When gaseous Si(CF3) (name: (trifluoromethyl)silicon) is calculated with binary-encounter-Bethe (BEB) theory on G0W0 levels//ωB97X-D3(BJ) (remark: not checked against measurements), the 10 eV total electron ionisation (EI) cross-section is 0.206 Å², the 12 eV total electron ionisation (EI) cross-section is 0.573 Å², the 15 eV total electron ionisation (EI) cross-section is 1.18 Å², the 20 eV total electron ionisation (EI) cross-section is 2.54 Å², the 30 eV total electron ionisation (EI) cross-section is 5.05 Å² and the 50 eV total electron ionisation (EI) cross-section is 7.39 Å².